{"compound": "Mg6CuZn(1 0 0) slab", "space_group": "I4/mmm, tetragonal", "system": "t_film = 4.4 Å", "method": "GGA-PBEsol", "remark": "doubtful", "WF [eV]": 3.63}
{"compound": "YHf4Ru5(1 1 0) slab", "space_group": "P4/mmm, tetragonal", "system": "t_film = 6.9 Å", "method": "HSE06", "WF [eV]": 4.23}
{"compound": "V3GaC", "space_group": "Cmcm", "system": "(110) surface, 11.3 Å film", "method": "GGA-PBEsol", "WF [eV]": 3.75}
{"compound": "CaNiGa2(0 0 1) slab", "space_group": "Cmcm, orthorhombic", "system": "t_film = 6.9 Å", "method": "r2SCAN+rVV10", "WF [eV]": 4.05}
{"compound": "Zr2TaSi2(1 0 0) slab", "space_group": "P4/mbm, tetragonal", "system": "t_film = 6.8 Å", "method": "r²SCAN", "WF [eV]": 3.68}
{"compound": "WC-type TaN(11-20) slab", "system": "t_film = 7.3 Å", "method": "optB88-vdW", "WF [eV]": 4.70, "experimental value": "TaN (phase not stated): work function 4.3 eV (film, approximate, gate metal)"}
{"compound": "Ta2ReS5Se", "space_group": "Cm, monoclinic", "system": "two-dimensional crystal, 1 layer thick", "method": "rVV10", "remark": "doubtful", "WF [eV]": 5.99}
{"compound": "BiTeS2O(1 0 0) slab", "space_group": "P4/nmm, tetragonal", "system": "t_film = 11.8 Å", "method": "r2SCAN+rVV10", "WF [eV]": 4.89}
{"compound": "Zr4SnC2Sb", "space_group": "P-6m2", "system": "(11-20) surface, 8.4 Å film", "method": "r²SCAN", "WF [eV]": 3.69}
{"compound": "HfPd4Zn5(1 0 1) slab", "space_group": "P4/mmm, tetragonal", "system": "t_film = 12.1 Å", "method": "HSE06", "WF [eV]": 4.19}
{"compound": "TiPd3Zn2", "space_group": "P4/mmm", "system": "(101) surface, 11.0 Å film", "method": "HSE06", "WF [eV]": 4.18}
{"compound": "Ca2LaZn2Ga2", "space_group": "R-3m", "system": "(11-20) surface, 6.6 Å film", "method": "r2SCAN+D3(BJ)", "WF [eV]": 3.51}
{"compound": "ScAgAs2", "space_group": "P4/nmm", "system": "(100) surface, 9.6 Å film", "method": "r2SCAN+SOC", "WF [eV]": 4.60}
{"compound": "FeCo2Pt", "space_group": "P4mm", "system": "(110) surface, 5.6 Å film", "method": "GGA-PBEsol", "WF [eV]": 5.05}
{"compound": "V(1 1 1) slab", "space_group": "Fd-3m, cubic", "system": "t_film = 9.9 Å", "method": "r²SCAN", "WF [eV]": 4.55, "experimental value": "V (Im-3m): work function 4.44 eV (contact potential)"}
{"compound": "Ca2Ir2Ni(1 0 0) slab", "space_group": "Immm, orthorhombic", "system": "t_film = 4.3 Å", "method": "LDA", "WF [eV]": 2.86}